PBEsol on r²SCAN geometries gives vacancy-mediated migration of iridium in NV2 [P-31m] (on V's site, paired with a vacancy of V, rich limits set by the pure elements or spontaneous vacancies, ignoring other compounds) (remark: the same calculation in r2SCAN missed its lab check; diffusion in real samples may be far faster) a V-rich activation energy for diffusion via equilibrium vacancies of 5.28 eV and a N-rich activation energy for diffusion via equilibrium vacancies of 3.59 eV.

transition-state theory on PBEsol with r²SCAN+rVV10's prefactor predicts that a single Ti adatom on Mg(0001) (remark: the same calculation in r2SCAN+rVV10 missed its lab check on barriers; only a scale, as the barrier is under 3 kT) has a hopping rate per path in the easiest direction at 25 °C of 4.3e+11 s⁻¹, a hopping rate per path in the easiest direction at 100 °C of 5.9e+11 s⁻¹, a hopping rate per path in the easiest direction at 250 °C of 8.5e+11 s⁻¹ and a hopping rate per path in the easiest direction at 400 °C of 1e+12 s⁻¹.

DD-r²SCAN predicts that sodium incorporated on the indium sublattice in c-In2O3 (on the In site with 6 O neighbours at a mean 2.18 Å, net spin 1 μB at charge -1 and 0 μB at charge -2) (remark: one charge is never the lowest (negative U); such values missed their lab check) has a vertical emission energy for radiative electron capture at charge state -1 of 0.52 eV and a vertical defect-to-conduction-band transition energy, initial charge -2 of 2.81 eV.

transition-state theory with Eckart tunneling on PBE0-D3(BJ)//ωB97X-D3(BJ) predicts that the gas-phase oxidative addition CuI + CH3OH → CuH(CH3O)I (remark: the same calculation in ωB97M-V missed its lab check on rates; needs a change of spin, so may be far slower; may be far slower at low pressure; a path in another spin may be far faster) has a triplet-channel log₁₀[k_∞(100 °C)/(cm³ molecule⁻¹ s⁻¹)] of -47.9, a triplet-channel log₁₀[k_∞(200 °C)/(cm³ molecule⁻¹ s⁻¹)] of -40.5, a triplet-channel log₁₀[k_∞(300 °C)/(cm³ molecule⁻¹ s⁻¹)] of -35.6 and a triplet-channel log₁₀[k_∞(400 °C)/(cm³ molecule⁻¹ s⁻¹)] of -32.1.

ωB97M-V//r²SCAN+rVV10 gives the reaction Hf* + 4 F* + 3 Hacac(g) → Hf vacancy + HfF(acac)3(g) + 3 HF(g) at a top Hf atom (originally bonded to 6 F; already out on the surface, 6.3 Å from its lattice site) on F-covered monoclinic HfO2(-111), 18.3 F atoms/nm² (in a rebuilt form of the surface, 1.31 nm² cell) (remark: r2SCAN+rVV10 missed its lab check on which materials etch; the surface has many rebuilt forms, and lower ones may exist; the surface is metastable, as it has a lower form) a net reaction energy per atom removed of 2.03 eV.

DFT (PBEsol) gives V-doped anatase TiO2 (4 V on Ti sites and 1 Ti vacancy per 16 formula units) (lowest arrangement found, stress-free, space group C2, the ideal anatase cell's axes a ≤ b) (remark: not checked against measurements; the cell is polar, so this may be a frozen ferroelectric's response; includes local shifts around the defects) a polarization estimated from nominal ionic charges of 10.6 μC/cm2.

PBEsol on r²SCAN geometries predicts that one impact of a neutral 25 eV F atom on fluorinated monoclinic HfO2(-111), with 18.3 F per nm² (incident along the normal, aimed at a point 0.1 Å from the highest Hf atom, on a line that passes 0.54 Å from F 1.8 Å above the top and 0.10 Å from Hf at the top, slab at 0 K, at the moment of the greatest force on the projectile) (remark: not checked against measurements; one trajectory, not a mean) has a system potential energy measured from that of the unperturbed target and the free projectile of 9.72 eV.

r²SCAN on HSE06 geometries gives silver incorporated on the gallium sublattice in monoclinic Ga2O3 (charge +1, spin 1/2, on the Ga site with 6 O at a mean 2.00 Å, about C1 symmetry, nucleus: O with 2 Ga at 1.85 to 1.95 Å and 1 Ag at 2.15 Å, with the most spin) a ¹⁷O NQCC of 6.43 MHz and a spin density integrated over the atom's Voronoi cell of 0.313 electrons.

r²SCAN on HSE06 geometries gives Ti on Ga's site in zinc-blende GaAs [F-43m] (charge 0, spin 1/2, about D2d symmetry, nucleus: Ga with 4 As at 2.45 to 2.46 Å, 4.04 Å from the atom with the most spin, mean of 8 alike) (remark: the isotropic part lacks core polarization; in a test radical the isotropic part was over 25% off the all-electron value) an isotropic hyperfine parameter a(⁶⁹Ga) of 76.4 MHz and a dipolar hyperfine coupling T(⁶⁹Ga) (A∥ = A_iso + 2T) of 2.06 MHz.

r²SCAN on HSE06 geometries predicts that the oxygen-magnesium pair (O_N–Mg_B) in hexagonal BN (at the measured lattice, charge +1, spin 1/2, about Cs symmetry, nucleus: B with 3 N at 1.43 to 1.47 Å, 1.43 Å from the atom with the most spin, mean of 2 alike) has a nuclear quadrupole coupling constant of ¹¹B of 3.65 MHz and a spin density integrated over the atom's Voronoi cell of 0.007 electrons.

RPBE//r²SCAN+rVV10 predicts that the reaction (O)2Zr(C5H5)(NMe2)* + H2O → (O)2Zr(C5H5)(OH)* + HNMe2 (co-reactant's ligand exchange; following O-H* + ZrCp(NMe2)3 → O-Zr(C5H5)(NMe2)2* + HNMe2 and then O-H* + O-Zr(C5H5)(NMe2)2* → (O)2Zr(C5H5)(NMe2)* + HNMe2; the grafted Zr is bonded to two O of the surface) on a-SiO2 surface with an areal OH density of 4.1 × 10¹⁴ cm⁻² (1.45 nm² cell) (remark: not checked against measurements; one patch of a glass that a learned potential made; the reference surface relaxed to a lower form) has an E_ads before reaction (negative = bound) of -0.34 eV, a reaction energy with reactants and products at infinite separation of -0.66 eV, a ΔE_rxn (separated reactants → separated products, best site found) of -0.63 eV, an energy of reaction with all products still adsorbed, relative to the isolated reactants of -0.55 eV and a ΔE_des (gaseous product) of -0.11 eV.

r²SCAN on r²SCAN+rVV10 geometries predicts that a surface Co atom (bonded to 9 Co, and to I of the adsorbate; level with the adsorbate-free surface's top heavy atom; one of 3 alike) beside reacted HI (split into I (on Co) and H (on Co)) on clean (0001) surface of cobalt (coverage 1.19 per nm²) (remark: other products may be lower) has a Bader atomic charge q(Co) in the electronic ground state of 0.04 e, a final-state Bader charge of Co, including the core-hole charge of -0.07 e, a ground-state μ_spin(Co) of 1.80 μB and a Co local spin moment in the core-ionized state of 0.50 μB.

DFT (r2SCAN) predicts that cubic BN (F-43m) doped with Cd on 1.56% of the B sites (1.3×10²¹ cm⁻³) (periodic array of neutral dopants, at the undoped r2SCAN lattice, no spin-orbit coupling) (remark: not checked against measurements; the valence band edge is ill-defined) has a computed centroid of the lowest minority-spin in-gap impurity band above the VBM of 0.32 eV, a computed bottom of the lowest-lying minority-spin impurity band within the bandgap, relative to the VBM of 0.13 eV, a computed top of the lowest impurity band in the minority-spin channel in the band gap, measured from the valence band maximum of 0.85 eV, an electron occupation of the lowest spin-down (minority) impurity band in the gap of 98 %, a Cd character of the lowest minority spin in-gap impurity band of 24 % and a weight of the lowest minority-spin in-gap impurity band on the atoms neighboring Cd of 46 %.

HSE06 on r²SCAN+rVV10 geometries gives SnSSe on HfSe2 with the Se plane at the interface (Se-Sn-S upward), AbC AbC stacking (sites lettered from the bottom, anions in capitals, strained to a common lattice) (remark: not checked against measurements) a valence band maximum at the Γ point with respect to the top-surface vacuum level of -6.416 eV, a VBM weight on layer 1 from the bottom of 99 %, a VBM weight on layer 2 from the bottom of 1 %, a CB edge position (M point) vs. top vacuum level of -5.293 eV, a layer 1 contribution to the CBM (layers counted from the bottom) of 55 % and a layer 2 contribution to the CBM (layers counted from the bottom) of 46 %.

LAK on r²SCAN geometries predicts that an O atom (bonded to 2 In and 1 Ga; 3.20 Å from the defect) at interstitial H (charge -1; as a hydroxyl; nearest metals Ga at 2.4 Å, In at 2.7 Å, In at 2.7 Å, In at 2.9 Å and In at 3.1 Å) in a-InGaZnO (In:Ga:Zn = 4:1:1) (remark: such values missed their lab check; a learned potential made the glass; metals trap two of the electrons, and in HSE06 such forms are almost never as stable as charge +1; includes a lasting rearrangement of the glass) has a ¹⁷O quadrupole coupling constant (C_Q) of 4.88 MHz.

rev-vdW-DF2 gives an ordered monolayer of the phosphonic acid C18H39O3P (R-PO(OH)2 → RPO3H* + H*, R = octadecyl, H* on a surface anion) on clean (110) facet of RuO2 (3.4 molecules per nm², 2 per cell) (remark: this kind of calculation missed its lab check; r2SCAN+rVV10's magnetism here may be an artefact; a proton has passed between the heads, so the equation gives their average form; without spin, though the layer may be magnetic) a monolayer height, measured from the uncoated surface's highest atom to the molecules' highest atom with H omitted of 15.9 angstrom.

transition-state theory on r²SCAN+rVV10 gives the reaction B-O + H2 → B-H + H-O of one molecule with one B-O bond in Si30B8O72 glass (a borosilicate with cation ratio B:Si = 4:15) (at one 1.37 Å bond picked as typical, with the attacked B bonded to 3 O, and the leaving O to 1 B and 1 Si at an angle of 118° to the bond) (remark: not checked against measurements; the glass is a bond-switching model; the attacked bond doesn't fully break; no tunnelling or back reaction) a log10 prefactor (s⁻¹, incl. ZPE term, 25 °C) of 12.1, a common logarithm of the rate constant in s⁻¹ at T = 400 °C, given a molecule neighboring the bond of 0.6, a log10 of the reaction rate per bond in s⁻¹ at 400 °C, in equilibrium with the gas at 1 bar of -9.7, a log10 prefactor (s⁻¹, incl. ZPE term, 400 °C) of 12.1, a common logarithm of the rate constant in s⁻¹ at T = 900 °C, given a molecule neighboring the bond of 5.3 and a log10 of the reaction rate per bond in s⁻¹ at 900 °C, in equilibrium with the gas at 1 bar of -2.8.

PBE0-D3(BJ)/SMD//B3LYP-D4 predicts that the attack of H3PO4(aq) that breaks the Si–N bond of Si(NHSiH3)2(NH2)-NH2 (a cluster representing silicon nitride) (3 further explicit waters, etchant at 1 mol/L, associative path) (remark: this method missed its lab check; rough, as its top isn't a saddle; ωB97M-V's Si-N barriers are far below those from measured etch rates) has a ΔG‡ at 25 °C (maximum rise in G from the reactants or any prior minimum) of 24.6 kJ mol⁻¹ and a log10 of the pseudo-first-order Eyring rate constant per bond in s⁻¹ at 25 °C and 1 mol/L etchant of 8.5.

DFT (r2SCAN) gives MgZnO2:Hf (space group Pmc2₁) with Hf substituting 6.25% of Mg, [Hf_Mg] = 1.3×10²¹ cm⁻³ (ordered alloy, periodic array of neutral dopants, at the undoped r2SCAN lattice, no spin-orbit coupling) (remark: not checked against measurements) a host-core-aligned shift of the valence band maximum (VBM) with doping of -0.079 eV, a valence-band-edge spectral weight after doping of 89 %, a percentage contribution of hafnium to the valence band maximum (VBM) of 0.2 %, a shift of the conduction band minimum on doping, referenced to the host atomic cores of -0.157 eV, a conduction-band-edge spectral weight after doping of 99 % and a percentage contribution of hafnium to the conduction band minimum (CBM) of 2.2 %.

TASK predicts that near-interfacial V_O defect containing 2 added H atoms, a-Al2O3 on a-SiO2 (2.6 Å into the amorphous Al2O3 from interface 1) (remark: one site in one model; the passivant doesn't stay bonded at the defect; includes a wider rearrangement of the stack; an unsure charge correction; the same calculation in HSE06 missed its lab check) has a +4/+2 trap level above the valence band edge of amorphous Al2O3 of 0.75 eV.

CCSD(T) with measured sublimation enthalpies and rev-vdW-DF2's formation energy of the solid gives the reaction ScCp3(g) + 3 AlH3(N(CH3)3)(g) → Al3Sc(s) + 3 CpH(g) + 3 N(CH3)3(g) + 3 H2(g) a 298 K reaction enthalpy of 2.10 eV.

HSE06 ΔSCF on r²SCAN+rVV10 geometries gives a surface In atom (bonded to 3 P, and to C of the adsorbate; level with the adsorbate-free surface's top heavy atom) beside the adsorbed product of the step AlMe3 → AlMe2* + Me* on bare (110) face of InP (coverage 0.68 per nm²) (remark: its lab check passed, but had no case like this; its calibration, in a metal, may not carry over; the product may have lower forms) a BE(In 3d5/2) relative to E_vac of the surface prior to adsorption (single-line experimental calibration) of 448.87 eV.

DFT (r2SCAN) predicts that an O atom (bonded to 1 Ga and 3 Zn; 3.65 Å from the defect) at interstitial H (charge -1; as H on metal; nearest metals Zn at 1.7 Å, Zn at 1.7 Å, In at 3.2 Å, In at 3.2 Å and Zn at 3.5 Å) in a-InGaZnO (In:Ga:Zn = 2:1:2) (remark: such values missed their lab check; a learned potential made the glass; usually not the lowest form at this charge; the sign means little, as η is near 1) has a ¹⁷O quadrupole coupling constant (C_Q) of -2.97 MHz and an electric-field-gradient (EFG) asymmetry η of 0.95.

DD-PBE0 on HSE06 geometries predicts that the tin-selenium pair (Sn_Si–Se_Si) in diamond cubic Si [Fd-3m] (charge +1, spin 1/2, about C3v symmetry, nucleus: Sn with 3 Si at 2.52 Å and 1 Se at 2.71 Å, part of the defect, 4.15 Å from the atom with the most spin) (remark: probably depends on the cell's size) has a spin density integrated over the atom's Voronoi cell of 0.057 electrons.

DFT (PBEsol) gives HfO2, tetragonal, S.G. P42/nmc, cation sites 3.12% Sr and 6.25% Nb (stress-free, one quasi-random Hf29Nb2SrO64 cell) (remark: the same calculation in r2SCAN+rVV10 missed its lab check; the tetragonal cell is distorted, and is tetragonal only on average) an energy referenced to the polar Pca21 structure of 41.4 meV per formula unit.

DFT (r2SCAN) gives intragranular diffusion of Pt in bulk Ru (remark: this method missed its lab check) an E_m(Pt_Ru–V_Ru) of 2.43 eV.

DFT (r2SCAN) predicts that an O atom (bonded to 2 Ga and 1 Zn; 2.69 Å from the defect) at an O vacancy holding two H (charge 0; as two H on metals; the missing O was bonded to 2 Ga and 1 Zn; nearest metals Ga at 1.7 Å, Ga at 1.9 Å, Zn at 2.0 Å, Ga at 3.0 Å and Ga at 3.2 Å) in amorphous gallium zinc oxide with an atomic Ga:Zn ratio of 5:1 (remark: not checked against measurements; a learned potential made the glass; with the core hole its sign may differ) has an O 1s binding energy shift in the initial-state approximation, relative to the O mean in the pristine film of -0.17 eV and a defect-induced initial-state shift in the O 1s binding energy of the same atom of 0.00 eV.

r²SCAN+rVV10 gives a ferroelectric Pca2_1 ZrO2(001) film sandwiched between Mo(110) electrodes under short-circuit conditions (8 cation planes thick, bcc Mo strained to fit the film, abrupt single-domain model, polarization counted from cubic fluorite, with 1/2 O added for each outermost cation at its top interface, polarized away from the top interface) (remark: not checked against measurements) a P_⊥ (E = 0, mid-film structure, vs. cubic fluorite) of 55.5 μC/cm2, an electric flux density at the center of the film of 56.0 μC/cm2, an out-of-plane strain at the film centre with respect to bulk constrained to the same in-plane lattice of -0.1 % and a mean out-of-plane polar cation–anion displacement δ_z in the bulk crystal of 0.29 angstrom.

rev-vdW-DF2 predicts that Cu(Me-amd) adsorbed on Al/Cu-terminated η2-CuAl(001) (axes b < c < a) (Me-amd: N,N'-dimethylacetamidinate) has a smallest bond length between Cu of the adsorbate and Al of the surface of 2.33 angstrom, a nearest-neighbour distance from adsorbate Cu to surface Cu of 2.44 angstrom, a smallest bond length between N of the adsorbate and Al of the surface of 2.02 angstrom, an intramolecular Cu–N bond length of the adsorbed species of 2.00 angstrom, a longest C-N bond length in the adsorbate of 1.48 angstrom and a C–C bond length in the adsorbate of 1.50 angstrom.

RPBE predicts that Ti diffusion along the Σ3 (112)[1-10] symmetric tilt grain boundary in fcc Cu (remark: the same calculation in r2SCAN missed its lab check) has a segregation energy referenced to the solute's lowest-energy site in bulk Cu (negative values favor segregation) of -0.16 eV.

ωB97M-V/C-PCM//B3LYP-D4 gives aqueous-phase Mo–O bond scission in the MoO3 cluster model MoO2(OH)-OMoO2OH by CH3COOH (3 further explicit waters, etchant at 1 mol/L, a path on which the metal first binds the new group) (remark: this method missed its lab check; the change with temperature is unreliable; the metal has fewer neighbors than in many solids, so may react far more easily than its film; the metal may hold too few waters; ωB97M-V's barriers on metals are below measured ones; forms with a further bridge, which can be much lower, were left out) a log10 of the pseudo-first-order Eyring rate constant per bond in s⁻¹ at 80 °C and 1 mol/L etchant of 4.3.

hybrid DFT (HSE06) predicts that Li on Ga's site next to S on N's site in wurtzite GaN [P63mc] (net spin 1 μB at charge 0 and 0 μB at charge -1) (remark: such energies were too low in their lab check) has a vertical emission energy for radiative electron capture at charge state 0 of 1.70 eV and a vertical valence-band-to-defect transition energy, initial charge 0 of 1.52 eV.